First-principles data

rev-vdW-DF2 run on Ge at one Si site 0.3 Å deep in the Si-terminated C49-TiSi2(021) slab, a < c < b axis convention (remark: this method missed its lab check on pure metals; the real surface would probably be partly covered by its own adatoms) finished: ΔE_sub (Ge from Ge(s), Si to Si(s)) = -0.33 eV, impurity segregation energy, E(this site) − E(same site type 5.1 Å deep) = -0.62 eV